crystal & space group & case & theory & remark & result \\
\hline
Rb₃TiF₇ & #127 & under biaxial strain of -0.5% in the (001) plane & PBE & - & energy relative to the unstrained structure 0.268 meV atom⁻¹; direction-averaged in-plane stress σip (positive for tension) -0.166 GPa \\
thenardite (Na₂SO₄) & #70 & under biaxial strain of +1.5% in the (001) plane & PET-OMAD-S (machine-learned potential) & - & energy relative to the unstrained structure 1.490 meV atom⁻¹; direction-averaged in-plane stress σip (positive for tension) 1.169 GPa \\
CaAu₅ & #216 & under biaxial strain of -2% in the (111) plane & CHGNet 0.3.0 (machine-learned potential) & - & energy relative to the unstrained structure 4.479 meV atom⁻¹; direction-averaged in-plane stress σip (positive for tension) -2.114 GPa \\
rock-salt TaC & Fm-3m & -1.5% uniaxial strain along [001] & PET-MAD-S 1.6 (machine-learned potential) & - & energy relative to the unstrained structure 5.094 meV atom⁻¹; uniaxial stress (tension positive) -9.951 GPa \\
antifluorite Be₂Si & - & under biaxial strain of -1% in the (001) plane & SevenNet-l3i5 (machine-learned potential) & - & energy relative to the unstrained structure 0.389 meV atom⁻¹; direction-averaged in-plane stress σip (positive for tension) -0.484 GPa \\
MgPt & #198 & under biaxial strain of -1% in the (001) plane & SevenNet-l3i5 (machine-learned potential) & - & energy relative to the unstrained structure 0.909 meV atom⁻¹; direction-averaged in-plane stress σip (positive for tension) -0.857 GPa \\
LiGaW₂O₈ & #13 & under +4.5% shear between [001] and [010] & PBEsol & - & energy relative to the unstrained structure 5.347 meV atom⁻¹; shear stress σs 3.518 GPa \\
gamma-Si3N4 & Fd-3m & -0.75% biaxial strain in the (001) plane & r²SCAN+D3(BJ) & - & energy relative to the unstrained structure 1.923 meV atom⁻¹; direction-averaged in-plane stress σip (positive for tension) -4.933 GPa \\
orthorhombic TiNiSi & - & under biaxial strain of +2% in the (001) plane & PET-OMAD-S (machine-learned potential) & - & energy relative to the unstrained structure 9.644 meV atom⁻¹; direction-averaged in-plane stress σip (positive for tension) 5.835 GPa \\
zincblende SiGe & #216 & under biaxial strain of -1% in the (001) plane & LDA & - & energy relative to the unstrained structure 2.070 meV atom⁻¹; direction-averaged in-plane stress σip (positive for tension) -1.623 GPa \\
Ti3Ru5RhAl3 & P4mm & +3% uniaxial strain along [100] & PET-OMat-S (machine-learned potential) & - & energy relative to the unstrained structure 9.975 meV atom⁻¹; uniaxial stress (tension positive) 7.308 GPa \\
GeSi₅N₈ & #6 & under +3.38% shear between [001] and [010] & PET-OMAD-S+D3(BJ) (machine-learned potential) & - & energy relative to the unstrained structure 3.114 meV atom⁻¹; shear stress σs 2.773 GPa \\
alpha-CsPbBr₃ & - & +2% (111) biaxial strain, out-of-plane dimension fixed & AM05 & doubtful & energy relative to the unstrained structure 3.905 meV atom⁻¹ \\
Si₃Ge₂Sn & #44 & uniaxially strained by -2.4% along [100] & PBEsol & - & energy relative to the unstrained structure 5.538 meV atom⁻¹; uniaxial stress (tension positive) -3.180 GPa \\
ZnCr2Se4 & Fd-3m & -1.6% uniaxial strain along [111] & SevenNet-0 (machine-learned potential) & - & energy relative to the unstrained structure 1.170 meV atom⁻¹; uniaxial stress (tension positive) -1.085 GPa \\
HfS₃ & - & sheet, both in-plane lattice constants changed by +1.6% & MACE-MPA-0+D3(BJ) (machine-learned potential) & - & energy relative to the unstrained structure 4.479 meV atom⁻¹; mean in-plane stress (σxx + σyy)/2 (negative in compression) 1.907 N/m \\
InS & C2/m & +1% biaxial strain in the (010) plane & PBE+D3(BJ) & - & energy relative to the unstrained structure 1.273 meV atom⁻¹; direction-averaged in-plane stress σip (positive for tension) 0.968 GPa \\
Na₂HCl & #166 & under biaxial strain of -0.5% in the (101̄0) plane & PBE & - & energy relative to the unstrained structure 0.163 meV atom⁻¹; direction-averaged in-plane stress σip (positive for tension) -0.205 GPa \\
Zn₂TeSe & #115 & under biaxial strain of -0.5% in the (100) plane & PET-MAD-S 1.6 (machine-learned potential) & - & energy relative to the unstrained structure 0.450 meV atom⁻¹; direction-averaged in-plane stress σip (positive for tension) -0.547 GPa \\
Ga₄AlP₄As & #44 & under biaxial strain of -1.6% in the (001) plane & PET-OMat-S (machine-learned potential) & - & energy relative to the unstrained structure 4.412 meV atom⁻¹; direction-averaged in-plane stress σip (positive for tension) -2.096 GPa \\
Si₅C₄Ge & #44 & uniaxially strained by -3% along [010] & PET-OMat-S (machine-learned potential) & - & energy relative to the unstrained structure 10.75 meV atom⁻¹; uniaxial stress (tension positive) -9.957 GPa \\
MgZnO₂ & #160 & +2.4% (0001) biaxial strain, out-of-plane dimension fixed & revPBE+D3 & - & energy relative to the unstrained structure 11.60 meV atom⁻¹; direction-averaged in-plane stress σip (positive for tension) 5.881 GPa \\
MoO3 & - & sheet, +2% biaxial strain in its plane & PBE & - & energy relative to the unstrained structure 4.625 meV atom⁻¹; mean in-plane stress (σxx + σyy)/2 (negative in compression) 2.264 N/m \\
2H-Ge & - & under +1.5% shear between [11̄00] and [0001] & GFN1-xTB (tight binding) & - & energy relative to the unstrained structure 0.462 meV atom⁻¹; shear stress σs 0.404 GPa \\